First-principles data

According to r2SCAN, a dilute O dopant in HfN3Y2 (No. 164) has a N-site substitutional solution enthalpy of O of -6.35 eV, an E_sol(O_N) at the solubility limit of 0.24 eV and a misfit volume of substitutional oxygen on the nitrogen sublattice of -1.7 Å^3.
According to r2SCAN, Zr5Si2SbO (Cmcm) has a net magnetic moment μ of 0.00 μ_B/atom.
According to r2SCAN, O7P2V (No. 2) has a K0 of 44 GPa.
According to the study of adsorption in HSE06+D4 (starting from r2SCAN+rVV10's structures), the (100) face of Cs3PtRbTe (No. 31) (slab: large) has a HSE06-D4 Ead of H of -0.33 eV.
According to r2SCAN, the (100) surface of Zn2Si5O12 (P2) has an adsorption energy of intact CH4 (r²SCAN) of -0.18 eV.
At the r2SCAN level, CaOs6Ru45W4 (No. 187) shows a density of 13.85 g/cm3, a formation energy with respect to competing phases of 50 meV atom⁻¹, a cohesive energy per atom of 6.51 eV atom⁻¹ and a density of states at the Fermi level of 0.80 per eV per atom.
According to r2SCAN+U+rVV10, MoO6W (No. 14) has a formation energy from the elements of -1.98 eV atom⁻¹.
According to r2SCAN+rVV10, In4MgSn (No. 187) has a density of 6.66 g/cm3, a formation energy with respect to competing phases of 87 meV atom⁻¹, a cohesive energy per atom of 2.62 eV atom⁻¹ and a density of states at the Fermi level of 0.44 per eV per atom.